aqueous conversion of [WO2(H3SiO4)(OH)(H2O)2] (distorted octahedral, singlet, ligand bound by 1 O, protonated at O ×3) to [WO(H3SiO4)(OH)3(H2O)] (octahedral, singlet, ligand bound by 1 O, protonated at O ×3), balanced by liquid water; ligand, in any protonation state: silicate by r²SCAN-D4/SMD//B3LYP-D4 with no outer waters (remark: not checked against measurements) → standard-state Gibbs free energy change (25 °C) 9.6 kJ/mol
aqueous conversion of [CrF2(OH)3(H2O)]²⁻ (octahedral, quartet) to [CrF2(OH)3]²⁻ (square pyramidal, quartet), atom balance closed with H2O(liq) by PBE0-D3(BJ)/SMD//B3LYP-D4 with no outer waters (remark: not checked against measurements) → standard-state Gibbs free energy change (25 °C) 10.9 kJ/mol
aqueous conversion of [Zn(C2H4NO2)2(H2O)2] (octahedral, singlet, ligand bound by 2 amine N and 2 carboxyl O) to [Zn(C2H4NO2)2(H2O)] (trigonal bipyramidal, singlet, ligand bound by 2 amine N and 2 carboxyl O), balanced by liquid water; ligand, in any protonation state: glycinate by LC-ωPBE-D3(BJ)/SMD//B3LYP-D4 with no outer waters (remark: not checked against measurements) → standard-state Gibbs free energy change (25 °C) -8.3 kJ/mol
aqueous conversion of [Co(C4H4O6)(H2O)3] (octahedral, quartet, ligand bound by 1 alcohol OH and 2 carboxyl O, protonated at alcohol O and coordinated alcohol O) to [Co(C4H4O6)(H2O)4] (octahedral, quartet, ligand bound by 2 carboxyl O, protonated at alcohol O ×2), balanced by liquid water; ligand, in any protonation state: L-tartrate by r²SCAN-D4/SMD//B3LYP-D4 with no outer waters (remark: not checked against measurements) → standard-state Gibbs free energy change (25 °C) 3.2 kJ/mol
aqueous conversion of [Sr(H2PO4)(H2O)7]⁺ (square antiprismatic, singlet, ligand bound by 1 phosphoryl O, protonated at phosphoryl O ×2) to [Sr(H2PO4)(H2O)6]⁺ (capped trigonal prismatic, singlet, ligand bound by 1 phosphoryl O, protonated at phosphoryl O ×2), balanced by liquid water; ligand, in any protonation state: phosphate by ωB97M-V/SMD//B3LYP-D4 with no outer waters (remark: not checked against measurements) → standard-state Gibbs free energy change (25 °C) 3.4 kJ/mol
aqueous conversion of [Ce(C2H5O7P2)(OH)(H2O)5]⁻ (square antiprismatic, doublet, ligand bound by 2 phosphoryl O, protonated at alcohol O and phosphoryl O) to [Ce(C2H5O7P2)(OH)(H2O)4]⁻ (capped octahedral, doublet, ligand bound by 2 phosphoryl O, protonated at alcohol O and phosphoryl O), balanced by liquid water; ligand, in any protonation state: 1-hydroxyethane-1,1-diphosphonate by PBE0-D3(BJ)/SMD//B3LYP-D4 with no outer waters (remark: not checked against measurements) → standard-state Gibbs free energy change (25 °C) -0.1 kJ/mol
aqueous conversion of [Cu(C6H5O2)(H2O)3]⁺ (square pyramidal, doublet, ligand bound by 1 phenolic O and 1 phenolic OH, protonated at coordinated phenolic O) to [Cu(C6H5O2)(H2O)4]⁺ (square pyramidal, doublet, ligand bound by 1 phenolic O, protonated at phenolic O), balanced by liquid water; ligand, in any protonation state: catecholate by PBE0-D3(BJ)/SMD//B3LYP-D4 with no outer waters (remark: not checked against measurements) → standard-state Gibbs free energy change (25 °C) 1.8 kJ/mol
aqueous conversion of [Cu(H2PO4)(H2O)3] (roughly tetrahedral, singlet, ligand bound by 1 phosphoryl O, protonated at phosphoryl O ×2) to [Cu(H2PO4)(H2O)] (linear, singlet, ligand bound by 1 phosphoryl O, protonated at phosphoryl O ×2), balanced by liquid water; ligand, in any protonation state: phosphate by PBE0-D3(BJ)/SMD//B3LYP-D4 with no outer waters (remark: not checked against measurements) → standard-state Gibbs free energy change (25 °C) -14.5 kJ/mol
aqueous conversion of [Au(C2H5NO2)(OH)(H2O)2]²⁺ (square planar, singlet, ligand bound by 1 amine N, protonated at carboxyl O) to [Au(C2H4NO2)(H2O)2]²⁺ (square planar, singlet, ligand bound by 1 amine N and 1 carboxyl O), balanced by liquid water; ligand, in any protonation state: glycinate by r²SCAN-D4/SMD//B3LYP-D4 with no outer waters (remark: not checked against measurements) → standard-state Gibbs free energy change (25 °C) -14.8 kJ/mol
the aqueous conversion of [Zr(O2)(OH)2(H2O)2] (roughly trigonal prismatic, singlet, ligand bound by 2 O) to [Zr(HO2)(OH)3(H2O)] (octahedral, singlet, ligand bound by 1 O and 1 OH, protonated at coordinated O), balanced by liquid water; ligand, in any protonation state: peroxide by LC-ωPBE-D3(BJ)/SMD//B3LYP-D4 with no outer waters (remark: not checked against measurements) → standard-state Gibbs free energy change (25 °C) 7.4 kJ/mol
aqueous conversion of [In(C4H5O4)(OH)(H2O)4]⁺ (octahedral, singlet, ligand bound by 1 carboxyl O, protonated at carboxyl O) to [In(C4H4O4)(H2O)5]⁺ (octahedral, singlet, ligand bound by 1 carboxyl O), balanced by liquid water; ligand, in any protonation state: succinate by ωB97M-V/SMD//B3LYP-D4 with no outer waters (remark: not checked against measurements) → standard-state Gibbs free energy change (25 °C) -3.6 kJ/mol
aqueous conversion of [Nb(C6H6O7)(OH)3] (distorted octahedral, singlet, ligand bound by 1 alcohol O and 2 carboxyl O, protonated at carboxyl O ×2) to [NbO(C6H6O7)(OH)(H2O)2] (octahedral, singlet, ligand bound by 1 alcohol O and 1 carboxyl O, protonated at carboxyl O ×2), balanced by liquid water; ligand, in any protonation state: citrate by LC-ωPBE-D3(BJ)/SMD//B3LYP-D4 with no outer waters (remark: not checked against measurements) → standard-state Gibbs free energy change (25 °C) 18.9 kJ/mol